Within HSE06, Sc₆WO₁₂ (R3̄) (+2% [11̄00] uniaxial strain) is found to have a calculated min. direct gap of 4.822 eV, a strain energy of 2.915 meV/atom and a σ (uniaxial, tension positive) of 3.694 GPa.
MgCd₄SSe₄ (R3m) (constrained to the MgZn₄SSe₄ lattice) was studied in PBEsol, where its calculated min. direct gap equals 1.059 eV.
Li6TeO6 (R-3) was studied in B1WC, where its calculated min. direct gap equals 5.196 eV.
Within r2SCAN0, PtZnC₄N₄ (P4₂/mcm) (at a pressure of 3 GPa) is found to have a calculated min. direct gap of 6.098 eV.
Within HSE06, Ba₂GeO₄ (P2₁/c) is found to have a calculated min. direct gap of 5.897 eV.
Within GW (G0W0 from r2SCAN), Ba₂MgSeO₆ (Fm3̄m) is found to have a calculated min. direct gap of 3.081 eV and a median photon energy hν for optical transitions of 11.84 eV.
cubic antiperovskite Sr₃SnO (+1.5% shear deformation between [110] and [001]) was studied in HSE06, where its calculated min. direct gap equals 0.216 eV, its strain energy equals 0.814 meV/atom and its tangential stress equals 0.642 GPa.
MoH₃F₃ (R3m) (at a pressure of 8 GPa) was studied in r2SCAN+D3(BJ), where its calculated min. direct gap equals 3.563 eV.